compound & symmetry & system & theory & energy relative to the R3m order [meV/atom] \\
\hline
Al$_{2}$NP & R3m, No. 160 & Pm order with 50% unlike pairs & r2SCAN & 0.000 \\
GaAlAs$_{2}$ & F$\bar{4}$3m, No. 216 & - & PBE & 0.008 \\